DFT results

mBEEF gives TiMnIrSn (space group F-43m) a hole effective mass (harmonic mean over directions) of 0.388 m_e.

EV93 gives Cd$_4$BeS$_2$Te$_3$ (space group R3m, No. 160) a hole effective mass (harmonic mean over directions) of 0.346 m_e.

rVV10 predicts that Tl$_3$Ca$_3$SeS$_2$Cl$_3$ (space group Cm, No. 8) has a hole effective mass (harmonic mean over directions) of 0.672 m_e, a modulus of rigidity (Hill average) of 12.78 GPa, a Hill Young's modulus E$_H$ of 33.22 GPa, a highest zone-center phonon frequency of the computed cell of 242.3 cm^-1, an alloy formation enthalpy from the R3m parent compounds CaTlSeCl and CaTlSCl of -0.223 meV atom⁻¹ and a Poisson's ratio (Voigt–Reuss–Hill average) of 0.300.

DFT-LDA predicts that Ga$_3$AlO$_4$ (space group C2, No. 5) (remark: doubtful) has a hole effective mass (harmonic mean over directions) of 0.718 m_e.